Simulation summary

[rev-vdW-DF2] NH3-covered Ir(211), surface cell area 1.09 nm² (remark: at best metastable in rev-vdW-DF2): work function (9.1 per nm²) = 2.43 eV, mean Bader charge per adsorbate (9.1 per nm²) = -0.01 e
[PBE0-D3(BJ)] gaseous SiBr(OMe)3: Si-Br distance (centre to ligand) = 2.230 Å, Si-O distance (centre to ligand) = 1.613 Å, intrinsic atomic orbital charge on the central Si = 1.63 e, Bader charge on the central Si = 3.16 e